Calculated properties

crystal & symmetry & case & theory & result & measured \\
\hline
MgMo$_2$O$_4$ & Fd-3m & - & r2SCAN+U+rVV10 & calculated least direct gap 3.31 eV & - \\
Mg$_2$SnSe$_4$(121) slab & Pnma & - & r²SCAN & surface energy 0.40 J/m2 & - \\
BaAu$_2$SiS$_4$ & I222 & - & HSE & volume 25.1 Å³/atom & - \\
ordered Ga$_{0.5}$Al$_{0.5}$N & Pna2$_1$ & - & HSE & formation energy -1.03 eV/atom & - \\
CuZn$_2$AlS$_4$ & I-42m & - & r2SCAN+rVV10 & volume 18.8 Å³/atom & - \\
CaF2-type uranium dinitride & - & - & r²SCAN & density 12.12 g/cm³; energy above competing phases -37 meV/atom; cohesive energy 6.57 eV/atom & density 11.73 g/cm³ (face-centred cubic) \\
Bi$_4$InTe$_7$ & P-3m1 & - & r2SCAN+rVV10 & volume 34.0 Å³/atom & - \\
Ti4V3 & P21/m & (10-1) surface & r²SCAN & surface energy 2.15 J/m2 & - \\
orthorhombic chromium molybdate & - & - & HSE06, on the structure from r2SCAN+U, of the electrons alone, at long wavelengths & birefringence 0.042; refractive index 1.894 & - \\
Al$_2$VO$_5$ & Cmcm & - & r2SCAN+U & lowest optical vibration at Γ -149 cm⁻¹ & - \\
CdAl$_4$Sb$_4$S & R3m & - & HSE & calculated band gap 1.34 eV & - \\
LiLuTeS & P3m1 & temperature: 300 & Boltzmann equation in the hybrid HSE06 & mean lattice thermal conductivity at 300 K by the Boltzmann equation in HSE06 8.48 W/(m K); lattice thermal conductivity in its worst direction at 300 K by the Boltzmann equation in HSE06 3.52 W/(m K); ratio of the best direction's lattice thermal conductivity to the worst's at 300 K by the Boltzmann equation in HSE06 3.11; mean width of the phonons, as a share of their frequency, at 300 K by the Boltzmann equation in HSE06 1.34 % & - \\
CaRuO4 & Pbcn & - & r²SCAN & volume 13.2 Å³/atom & - \\
Cu3GeSe4 & I-42m & - & r²SCAN & formation energy -0.31 eV/atom & - \\
Ca$_{10}$InNb$_5$O$_{24}$ & P1 & - & G0W0 with spin-orbit coupling & calculated band gap 5.23 eV & - \\
La$_2$NiTiO$_6$ & P2$_1$/m & - & r2SCAN+U & density 6.51 g/cm³; energy above competing phases 16 meV/atom & - \\
Ra$_4$Bi$_2$O & I4mm & - & r2SCAN+rVV10 & lattice thermal conductivity along a at 300 K by the Boltzmann equation in r2SCAN 1.07 W/(m K); lattice thermal conductivity along b at 300 K by the Boltzmann equation in r2SCAN 1.07 W/(m K); lattice thermal conductivity along c at 300 K by the Boltzmann equation in r2SCAN 0.61 W/(m K); free path beyond which half of the heat is carried at 300 K by the Boltzmann equation in r2SCAN 15.1 nm; mean lattice thermal conductivity with one isotope of each element at 300 K by the Boltzmann equation in r2SCAN 0.92 W/(m K); share of the heat-carrying phonons' scattering that is by four-phonon collisions at 300 K by the Boltzmann equation in r2SCAN 10.6 % & - \\
AgGa$_5$Se$_4$S$_4$ & P-42m & - & r2SCAN+rVV10 & largest acousto-optic figure of merit for longitudinal sound 30.37 10⁻¹⁵ s³/kg; largest Brillouin figure n⁷p²/ρv 898 10⁻⁹ m² s/kg; change of the mean refractive index with pressure 19.84 10⁻³ per GPa; largest stress-optic coefficient 39.17 per TPa & - \\
Nd6TaO12 & P-1 & - & r²SCAN & volume 15.2 Å³/atom & - \\
Hf$_5$N$_4$ & P-3m1 & - & phonons alone in r2SCAN, at 300 K & mean free path of electrons at 300 K in r2SCAN 4.0 nm & - \\
Sr$_2$Al$_6$O$_{11}$ & Pnnm & - & r2SCAN0 & formation energy -3.39 eV/atom & - \\
HgCd$_2$ & I4/mmm & - & GGA-PBEsol & density 10.83 g/cm³; energy above competing phases -3 meV/atom; states at Fermi level 0.28 per eV per atom & - \\
Ag$_2$InAlSe$_4$ & I-4 & - & r2SCAN's bands fitted to HSE06's (with spin-orbit coupling) & band gap of the bands used, in HSE06 with spin-orbit coupling 1.54 eV & - \\
Cu2HgSnTe2S2 & C2 & - & r2SCAN+rVV10, with independent particles & film's extinction coefficient k at 365 nm 1.46; film's refractive index n at 365 nm 3.17 & - \\
NaBaSbS$_3$ & P2$_1$/c & - & Boltzmann equation in r2SCAN & share of the lattice thermal conductivity that is tunnelling between modes at 300 K by the Boltzmann equation in r2SCAN 14.87 %; ratio of the best direction's lattice thermal conductivity to the worst's at 300 K by the Boltzmann equation in r2SCAN 1.28; lattice thermal conductivity in its worst direction at 300 K by the Boltzmann equation in r2SCAN 0.91 W/(m K); mean width of the phonons, as a share of their frequency, at 300 K by the Boltzmann equation in r2SCAN 4.24 %; mean lattice thermal conductivity in r2SCAN at 300 K 1.01 W/(m K) & - \\
BiSb3Te3 & R-3m & - & r2SCAN+rVV10 & formation energy -0.14 eV/atom & - \\
Li$_2$BaSnTe$_4$ & I-42m & - & LDA & bulk modulus 30 GPa & - \\
ordered ZnTe$_{0.25}$S$_{0.75}$ & R3m & - & r2SCAN+rVV10 & lattice thermal conductivity along a at 300 K by the Boltzmann equation in r2SCAN 12.79 W/(m K); lattice thermal conductivity along b at 300 K by the Boltzmann equation in r2SCAN 12.79 W/(m K); lattice thermal conductivity along c at 300 K by the Boltzmann equation in r2SCAN 8.93 W/(m K); free path beyond which half of the heat is carried at 300 K by the Boltzmann equation in r2SCAN 158.4 nm; mean lattice thermal conductivity with one isotope of each element at 300 K by the Boltzmann equation in r2SCAN 12.02 W/(m K); share of the heat-carrying phonons' scattering that is by four-phonon collisions at 300 K by the Boltzmann equation in r2SCAN 15.0 % & - \\
Hf$_2$Te & C2/m & - & r2SCAN+rVV10 & net magnetic moment 0.00 μB/atom & - \\
MoSeS & R3m & - & r2SCAN+D4 & shear modulus 33 GPa; Young's modulus 81 GPa & - \\
MgCdZn$_2$S$_4$ & I-42m & - & Meep, on r2SCAN with the gap of HSE06 & efficiency of a flat lens's zone at 633 nm 43.4 % & - \\
CaTi2O4 & Cmcm & - & r²SCAN & density 4.44 g/cm³; energy above competing phases 32 meV/atom; cohesive energy 6.49 eV/atom; states at Fermi level 0.39 per eV per atom & - \\